At the LAK on r2SCAN geometries level, an O atom (bonded to 1 In, 1 Ga and 2 Zn; 3.95 Å from the defect) at interstitial H (charge +1; as a hydroxyl; nearest metals Zn at 2.4 Å, Zn at 2.4 Å, Zn at 2.6 Å, Ga at 2.8 Å and Zn at 2.8 Å) in amorphous indium gallium zinc oxide with an atomic ratio of In:Ga:Zn = 1:3:6 (remark: such values missed their lab check; a learned potential made the glass; includes a lasting rearrangement of the glass) shows a ¹⁷O QCC (C_Q) of -4.18 MHz.

According to HSE06 on r2SCAN geometries, an O atom (bonded to 1 In and 2 Ga; 2.64 Å from the defect) at an O vacancy with one H 3.2 Å away (charge -1; as H on metal; the missing O was bonded to 3 Ga; the metals nearest to the vacant site are Ga at 1.6 Å, In at 1.8 Å, Ga at 2.1 Å, Ga at 3.1 Å and Ga at 3.4 Å) in a-InGaO (In:Ga = 1:5) (remark: such values missed their lab check; a learned potential made the glass; metals trap two of the electrons, and in HSE06 such forms are almost never as stable as charge +1; the sign means little, as η is near 1) has a ¹⁷O QCC (C_Q) of -5.56 MHz.